DFT results

rev-vdW-DF2 predicts that Co diffusion in bulk Cu (remark: the same calculation in r2SCAN missed its lab check) has a sum of migration energy and any defect formation energy of 2.10 eV.
DFT (PBEsol) gives GB diffusion of Ta in fcc Rh, Σ9 (221)[1-10] symmetric tilt boundary (remark: the same calculation in r2SCAN missed its lab check) an activation enthalpy of diffusion in the [1-10] direction, including any defect formation enthalpy of 2.73 eV, an activation enthalpy of diffusion in the [11-4] direction, including any defect formation enthalpy of 2.87 eV, a minimum activation energy over directions, referenced to bulk diffusion of -1.32 eV and a difference between grain-boundary and bulk activation energies plus segregation energy (lowest-barrier direction) of -1.54 eV.
RPBE predicts that Zn diffusion along the Σ9 (114)[1-10] symmetric tilt grain boundary in bcc Mo (remark: the same calculation in r2SCAN missed its lab check) has an activation enthalpy of diffusion in the [1-10] direction, including any defect formation enthalpy of 1.91 eV, an activation enthalpy of diffusion in the [22-1] direction, including any defect formation enthalpy of 2.77 eV, a minimum activation energy over directions, referenced to bulk diffusion of -2.01 eV and a difference between grain-boundary and bulk activation energies plus segregation energy (lowest-barrier direction) of -2.56 eV.
r2SCAN meta-GGA predicts that Al diffusion along the (21-31) twin boundary in hcp Ru (remark: this method missed its lab check) has an activation enthalpy of diffusion in the [-12-1-3] direction, including any defect formation enthalpy of 2.56 eV, an activation energy including any defect formation (in the plane, perpendicular to [-12-1-3]) of 2.99 eV, a minimum activation energy over directions, referenced to bulk diffusion of -2.19 eV and a difference between grain-boundary and bulk activation energies plus segregation energy (lowest-barrier direction) of -2.78 eV.
DFT (PBEsol) gives Ti diffusion along the Σ5(210)[001] symmetric tilt GB in bcc W (remark: the same calculation in r2SCAN missed its lab check) an activation enthalpy of diffusion in the [001] direction, including any defect formation enthalpy of 2.95 eV and an activation enthalpy of diffusion in the [1-20] direction, including any defect formation enthalpy of 4.05 eV.